gas-phase ligand exchange Ru(C2H5)Cp(CO)2 + AlCl3 → Ru(C2H5)Cl(CO)2 + AlCpCl2 by r²SCAN-D4//ωB97X-D3(BJ) (remark: not checked against measurements) => enthalpy of the singlet transition state for step 1 of 2 relative to the separated reactants at 298 K 32.8 kJ mol⁻¹
clean Cu(111) surface after uptake of 6.1 I atoms/nm², reaction 1/2 I2(g) → I(surface), 0.66 nm² supercell by RPBE//r²SCAN+rVV10 (remark: r2SCAN+rVV10 missed its lab check) => mean energy of reaction for building up this coverage from zero -1.11 eV, avg. reaction energy, initial coverage 4.6 nm⁻², final coverage as stated -1.00 eV
amorphous indium gallium zinc oxide with an atomic ratio of In:Ga:Zn = 1:3:2, Ga atom (neighbours O at 1.82, 1.84 and 1.89 Å; nearest metal Ga at 2.88 Å; 1.65 Å from the defect) with the most spin in its sphere at an O vacancy (charge +1; the missing O was bonded to 1 In and 3 Ga; nearest metals Ga at 1.6 Å, Ga at 1.8 Å, Ga at 2.3 Å, In at 2.4 Å and Ga at 3.2 Å) by r2SCAN (remark: not checked against measurements; a learned potential made the glass; this method's Ga and In couplings were 30 to 70% too small in two measured radicals; the isotropic part lacks core polarization; this form is never the stable one in HSE06) => Ga-69 isotropic HFCC 677 MHz, smallest-magnitude principal component of the ⁶⁹Ga HFC tensor 625 MHz, intermediate-magnitude principal component of the gallium-69 hyperfine interaction 634 MHz, gallium-69 principal hyperfine parameter A of largest magnitude 774 MHz
bare α-Al2O3(0001), C atom (in C5H7O2; bonded to H and 2 C) of reacted acetylacetone (enol) (split into C5H7O2 (on Al) and H (on O)), coverage 0.73 per nm² by PBEsol ΔSCF on r²SCAN+rVV10 geometries (remark: not checked against measurements; other products may be lower) => ΔE_B(C 1s) relative to gas-phase acacH (C bonded to H and 2 C) -0.35 eV
cubic Y2O3 [Ia-3], interstitial Ar by HSE06 (remark: the guest may have taken a host atom's site; this charge state isn't settled) => nearest-neighbor Ar-Y distance (charge state +2) 2.62 Å
tetragonal (P42/nmc) HfO2 with In on 6.25% of the cation sites and Nb on 6.25% of the cation sites, stress-free, one quasi-random Hf28In2Nb2O64 cell by r2SCAN (remark: the same calculation in r2SCAN+rVV10 missed its lab check; the tetragonal cell is distorted, and is tetragonal only on average) => direction-averaged clamped-strain static permittivity 38.8, lowest eigenvalue of the clamped static dielectric tensor 17.8, intermediate principal static dielectric constant at constant strain 44.5, largest principal static dielectric constant at fixed strain 54.1
amorphous Al2O3 between Ru(0001) electrodes, Al atom (bonded to 3 O at 1.77 to 1.85 Å and 2 Ru at 2.52 to 2.92 Å; 2.3 Å into the amorphous Al2O3 from the electrode's outer plane) in a stack by r²SCAN ΔSCF (remark: atoms' shifts narrowly missed their lab check; one small model of the interface; the stack has a lower, rebuilt form; the shift's zero is unsure by a few tenths of an eV; the frozen core made Al's shifts 12% off in test molecules) => aluminum 2p binding energy minus its average over the amorphous Al₂O₃ region 3 to 5.5 Å away from the metal -1.07 eV
ZrSiO4 [I41/amd], La on Si's site by HSE06 (remark: a further charge may be stable; not checked against measurements) => max. stable charge state q 3 e, lowest stable charge state -1 e
B1 MgO, B-for-Mg substitution adjacent to interstitial H, charge +2, Cs symmetry, local vibrational mode: the 2nd highest of 7, mainly a stretch of O-B by PBEsol at r²SCAN's lattice (remark: its lab check passed, but had no case like this) => harm. freq. 1185 cm⁻¹
amorphous HfO₂ with 6.7×10¹⁴ OH/cm², reaction O-H* + HfCl4 → O-HfCl3* + HCl at a full inhibitor layer of bis(dimethylamino)dimethylsilane (bound by SiMe2(NMe2)2 + H* → SiC4H12N* + C2H7N; 1.7 per nm²), less one molecule per cell,, A = 1.19 nm², P = 10 Pa by transition-state theory on ωB97M-V//r²SCAN+rVV10 (remark: not checked against measurements; from a constrained structure, not a true saddle; one patch of a glass that a learned potential made; the true top may be higher; with estimated vibrations) => lg(r_net / s⁻¹) per site, competing pathways excluded, T = 150 °C 1.2, lg(r_net / s⁻¹) per site, competing pathways excluded, T = 250 °C 3.4, lg(r_net / s⁻¹) per site, competing pathways excluded, T = 350 °C 4.0
LuB₄ [P4/mbm], r²SCAN geometry by HSE06 => average Fermi velocity 8.21 ×10⁵ m/s
w-AlN:Yb with Yb at 16.7% of cation sites, stress-free, single Al₄₀Yb₈N₄₈ special quasirandom structure, collective polarization reversal through the hexagonal-BN-like intermediate by LDA (remark: not checked against measurements) => energy barrier for polarization reversal 170.1 meV per formula unit, E_reversed − E_initial (dopants fixed in place) 3.2 meV per formula unit, P_sp (half the switching charge along c) 121.8 μC cm⁻²
wurtzite AlN [P6₃mc], C-for-N substitution, total magnetization (μB): 0 for q = +3, 1 for q = +2 by HISS (remark: one charge is never the lowest (negative U); the spin is unsure; this method missed its lab check) => (3+/2+) charge transition level above the VBM 0.92 eV, (3+/2+) charge transition level below the CBM 5.70 eV
BeO [P6₃mc], I2 stacking fault on (0001), image separation of 48 Å by TASK on r²SCAN geometries (remark: not checked against measurements) => calculated reference band gap, defect-free bulk 9.925 eV
perovskite SrTiO3, (110) film at -1% biaxial strain, space group Imm2, pseudocubic axes a ≤ b, single domain at 0 K and fixed strain by r²SCAN+rVV10 with PBEsol's Born charges and ε∞ (remark: this method missed its lab check; functionals disagree on whether it's polar; seems to include a switch that may be irreversible; the cell is polar, so this may be a frozen ferroelectric's response; omits the quantum motion that keeps real SrTiO3 non-polar) => through-thickness large-signal dielectric constant κ for a ±1 MV/cm field swing 253, electric-field-induced polarisation at 1 MV/cm along the stiffer of the two film-normal directions 16.10 μC cm⁻², energy-storage density W at 1 MV/cm normal to the film in the stiffer sense 5.55 J/cm³
bulk HfF4 [C2/c], etch reaction HfF4(s) + 3 C2H6(g) → HfF(C2H5)3(g) + 3 HF(g) by HSE06-D3(BJ)//r²SCAN+rVV10 (remark: only r2SCAN+rVV10 has a lab check's verdict) => net reaction energy per atom removed 9.52 eV
reaction AlH2(Cp)* → AlH(Cp)* + H* on Al/Ni-terminated NiAl(110) by RPBE//rev-vdW-DF2 (remark: no saddle, as the path falls straight to the products) => E_a along the proposed path (from the adsorbed reactant) 0.13 eV, barrier along the proposed path, relative to the gas-phase reactant -1.16 eV
CH₂CC(O)CCHCHC* → CHCC(O)CCHCHC* + H* on Ir(111) by harmonic transition-state theory on optB88-vdW//rev-vdW-DF2 (remark: the same calculation in rev-vdW-DF2 missed its lab check on barriers) => log₁₀ of the forward rate constant k_f (s⁻¹) at 200 °C 8.1, log₁₀ of the forward rate constant k_f (s⁻¹) at 300 °C 8.9, log₁₀ of the forward rate constant k_f (s⁻¹) at 400 °C 9.5, log10(k_rev/s⁻¹) at 300 °C, per site at unit coverages 6.9
rutile phase of TiO₂, epitaxial (111) film fully strained on a WO₂ substrate, C2/c phase, parent rutile axes a ≤ b by PBEsol (remark: the same calculation in PBEsol on the r2SCAN+rVV10 structure missed its lab check) => optical dielectric constant ε_opt (E ∥ a) 6.25, relative permittivity at optical frequencies for E ∥ b 6.25, high-frequency relative permittivity parallel to the c axis 8.09
hexagonal La2O3 [P-3m1], Y on La's site, net spin 0 μB at charge 0 and 1 μB at charge -1 by HSE06 (remark: the host also self-traps holes; such values missed their lab check) => emission FWHM at 0 K for hole capture in charge state -1 0.46 eV
bare Ru(0001), surface Ru atom (bonded to 9 Ru, and to F of the adsorbate; 0.1 Å above the adsorbate-free surface's top heavy atom; one of 7 alike) beside the adsorbed product of the step MoF6 → MoF5* + F*, coverage 0.99 per nm² by r²SCAN ΔSCF on r²SCAN+rVV10 geometries (remark: its lab check passed, but had no case like this; the product may have lower forms) => Ru 3d5/2 binding energy (referenced to the Fermi level, calibrated to one measured line) 279.77 eV, ΔBE(Ru 3d5/2) vs. the substrate peak -0.22 eV, Ru 3d5/2 XPS shift due to initial-state effects, measured from the substrate's own peak -0.16 eV, core-hole screening contribution to the Ru 3d5/2 BE shift relative to the substrate signal -0.06 eV
reaction 2 Ni(CO)4(g) + 1/2 Si2H6(g) → Ni2Si(s) + 8 CO(g) + 3/2 H2(g) by optB88-vdW//rev-vdW-DF2 (remark: this method missed its lab check, putting depositions too far uphill) => electronic reaction energy ΔE_r 3.86 eV, Gibbs free energy change at 200 °C for gaseous reactants and products each at 1 bar -0.96 eV, Gibbs free energy change at 300 °C for gaseous reactants and products each at 1 bar -1.88 eV, Gibbs free energy change at 400 °C for gaseous reactants and products each at 1 bar -2.78 eV
HfO₂:Y,Sc (P21/c monoclinic), Y on 6.25% and Sc on 6.25% of cation sites, compensating vacancies on 3.12% of O sites, cell and ions relaxed to zero stress, single Hf₂₈Y₂Sc₂O₆₂ SQS cell by LDA (remark: not checked against measurements) => calculated E_g (counting any defect levels) 3.77 eV
graphite cut parallel to the (0001) plane, one impact of a neutral 14 eV Ar atom, incidence angle 45° from the surface normal, impact parameters 1.90 and 1.47 Å to two top-layer C atoms, slab at 0 K, depth measured from the topmost host atom, positive inward by r²SCAN molecular dynamics (remark: one trajectory, not a mean) => kinetic energy (KE) of the substrate atoms at a simulation time of 1.3 fs 0.00 eV, kinetic energy (KE) of the substrate atoms at a simulation time of 9.2 fs 0.00 eV, kinetic energy (KE) of the substrate atoms at a simulation time of 17.2 fs 0.03 eV, kinetic energy (KE) of the substrate atoms at a simulation time of 25.5 fs 0.27 eV, kinetic energy (KE) of the substrate atoms at a simulation time of 34.8 fs 1.26 eV, kinetic energy (KE) of the substrate atoms at a simulation time of 39.1 fs 2.02 eV